[LAK on r2SCAN geometries] Ga-Zn-O in the amorphous phase (Ga:Zn at. ratio 1:2), Zn atom (bonded to 3 O and 1 H; to 4 O without the defect; 1.90 Å from the defect) at an O vacancy holding one H (charge -1; as H on metal; the missing O was bonded to 1 Ga and 3 Zn; nearest metals Zn at 1.8 Å, Zn at 1.9 Å, Ga at 2.3 Å, Zn at 2.4 Å and Zn at 3.3 Å) (remark: such values missed their lab check; a learned potential made the glass; metals trap two of the electrons, and in HSE06 such forms are almost never as stable as charge +1; includes a lasting rearrangement of the glass): ⁶⁷Zn C_Q = 32.4 MHz
[DFT (r2SCAN)] Ga-Zn-O in the amorphous phase (Ga:Zn at. ratio 1:5), Zn atom (bonded to 4 O; 3.59 Å from the defect) at an O vacancy (charge 0; the missing O was bonded to 4 Zn; nearest metals Zn at 1.5 Å, Zn at 1.7 Å, Zn at 2.4 Å, Zn at 2.9 Å and Zn at 3.0 Å) (remark: such values missed their lab check; a learned potential made the glass; includes a lasting rearrangement of the glass): ⁶⁷Zn C_Q = -13.3 MHz, asymmetry ηQ of the quadrupole coupling tensor = 0.52
[HSE06 on r2SCAN geometries] In-Zn-O in the amorphous phase (In:Zn at. ratio 1:2), Zn atom (bonded to 5 O; to 4 O without the defect; 2.62 Å from the defect) at interstitial H (charge -1; as a hydroxyl; nearest metals Zn at 2.2 Å, Zn at 2.5 Å, Zn at 2.6 Å, In at 2.8 Å and In at 2.9 Å) (remark: such values missed their lab check; a learned potential made the glass; it may ionize in a larger cell; metals trap two of the electrons, and in HSE06 such forms are almost never as stable as charge +1): ⁶⁷Zn C_Q = 16.0 MHz
[DFT (r2SCAN)] amorphous InGaZnO_x (In/Ga/Zn molar ratio 1/2/1), Zn atom (bonded to 4 O at 1.96 to 2.13 Å), sample 8, generated by quenching, no defect introduced (remark: such values missed their lab check; a learned potential made the glass): ⁶⁷Zn C_Q = 40.3 MHz, asymmetry ηQ of the quadrupole coupling tensor = 0.30
[HSE06 on r2SCAN geometries] amorphous In-Zn oxide (In:Zn = 1:1), Zn atom (bonded to 4 O; 2.75 Å from the defect) at an O vacancy holding two H (charge +2; as one H on metal and a hydroxyl; the missing O was bonded to 3 In; nearest metals In at 1.9 Å, In at 2.3 Å, In at 2.7 Å, Zn at 3.3 Å and Zn at 3.4 Å) (remark: such values missed their lab check; a learned potential made the glass; includes a lasting rearrangement of the glass): ⁶⁷Zn C_Q = 24.2 MHz
[HSE06 on r2SCAN geometries] amorphous Ga-Zn oxide (Ga:Zn = 1:1), Zn atom (bonded to 4 O; 2.52 Å from the defect) at interstitial H (charge -1; as a hydroxyl; nearest metals Zn at 2.4 Å, Zn at 2.5 Å, Ga at 2.6 Å, Ga at 2.7 Å and Zn at 2.7 Å) (remark: such values missed their lab check; a learned potential made the glass; metals trap two of the electrons; includes a lasting rearrangement of the glass): ⁶⁷Zn C_Q = -27.9 MHz
[HSE06 on r2SCAN geometries] amorphous InGaZnO_x (In/Ga/Zn molar ratio 1/3/6), Zn atom (bonded to 5 O; 3.64 Å from the defect) at an O vacancy holding one H (charge -1; as H on metal; the missing O was bonded to 4 Zn; nearest metals Zn at 1.6 Å, Zn at 1.8 Å, Zn at 1.8 Å, Zn at 2.3 Å and Zn at 3.1 Å) (remark: such values missed their lab check; a learned potential made the glass; metals trap two of the electrons, and in HSE06 such forms are almost never as stable as charge +1): ⁶⁷Zn C_Q = -18.6 MHz
[HSE06 on r2SCAN geometries] amorphous InGaZnO_x (In/Ga/Zn molar ratio 1/1/2), Zn atom (bonded to 4 O; 3.51 Å from the defect) at an O vacancy (charge 0; the missing O was bonded to 1 Ga and 2 Zn; nearest metals Zn at 1.6 Å, Ga at 1.6 Å, Zn at 2.1 Å, Zn at 3.3 Å and Ga at 3.3 Å) (remark: such values missed their lab check; a learned potential made the glass; includes a lasting rearrangement of the glass): ⁶⁷Zn C_Q = -15.8 MHz
[DFT (r2SCAN)] In-Zn-O in the amorphous phase (In:Zn at. ratio 1:5), Zn atom (bonded to 4 O; 2.84 Å from the defect) at interstitial H (charge -1; as a hydroxyl; nearest metals Zn at 2.4 Å, Zn at 2.5 Å, Zn at 2.7 Å, Zn at 2.8 Å and Zn at 2.8 Å) (remark: such values missed their lab check; a learned potential made the glass; it may ionize in a larger cell; metals trap two of the electrons, and in HSE06 such forms are almost never as stable as charge +1): ⁶⁷Zn C_Q = 15.3 MHz, asymmetry ηQ of the quadrupole coupling tensor = 0.87
[LAK on r2SCAN geometries] amorphous In-Ga-Zn oxide (In:Ga:Zn = 2:1:3), Zn atom (bonded to 4 O; 3.30 Å from the defect) at an O vacancy holding one H (charge +1; as H on metal; the missing O was bonded to 1 In and 2 Zn; nearest metals Zn at 1.8 Å, In at 2.0 Å, Zn at 2.6 Å, Zn at 3.4 Å and Zn at 3.4 Å) (remark: such values missed their lab check; a learned potential made the glass): ⁶⁷Zn C_Q = -28.9 MHz
[DFT (r2SCAN)] amorphous InGaZnO_x (In/Ga/Zn molar ratio 1/1/4), Zn atom (bonded to 4 O at 1.92 to 2.08 Å), sample 5, generated by quenching, no defect introduced (remark: such values missed their lab check; a learned potential made the glass): ⁶⁷Zn C_Q = 27.5 MHz, asymmetry ηQ of the quadrupole coupling tensor = 0.57
[HSE06 on r2SCAN geometries] amorphous InGaZnO_x (In/Ga/Zn molar ratio 1/4/1), Zn atom (bonded to 4 O; 2.98 Å from the defect) at interstitial H (charge -1; as a hydroxyl; nearest metals Ga at 2.4 Å, Zn at 2.5 Å, Ga at 2.8 Å, In at 2.8 Å and Zn at 3.0 Å) (remark: such values missed their lab check; a learned potential made the glass; metals trap two of the electrons, and in HSE06 such forms are almost never as stable as charge +1): ⁶⁷Zn C_Q = -30.9 MHz
[HSE06 on r2SCAN geometries] In-Zn-O in the amorphous phase (In:Zn at. ratio 1:3), Zn atom (bonded to 4 O; to 5 O without the defect; 2.27 Å from the defect) at interstitial H (charge -1; as a hydroxyl; nearest metals Zn at 2.3 Å, Zn at 2.4 Å, Zn at 2.5 Å, Zn at 2.5 Å and Zn at 2.5 Å) (remark: such values missed their lab check; a learned potential made the glass; it may ionize in a larger cell; metals trap two of the electrons, and in HSE06 such forms are almost never as stable as charge +1): ⁶⁷Zn C_Q = 21.3 MHz
[DFT (r2SCAN)] a-InGaZnO4 model prepared by cooling at 3 K/ps, Zn atom (bonded to 4 O at 1.95 to 2.13 Å), sample 6, generated by quenching, no defect introduced (remark: such values missed their lab check; a learned potential made the glass): ⁶⁷Zn C_Q = -18.6 MHz, asymmetry ηQ of the quadrupole coupling tensor = 0.58
[LAK on r2SCAN geometries] amorphous Ga-Zn oxide (Ga:Zn = 2:1), Zn atom (bonded to 4 O; to 3 O without the defect; 3.80 Å from the defect) at interstitial H (charge -1; as a hydroxyl; nearest metals Ga at 2.4 Å, Ga at 2.4 Å, Ga at 2.7 Å, Zn at 2.8 Å and Ga at 3.1 Å) (remark: such values missed their lab check; a learned potential made the glass; metals trap two of the electrons; includes a lasting rearrangement of the glass): ⁶⁷Zn C_Q = 20.3 MHz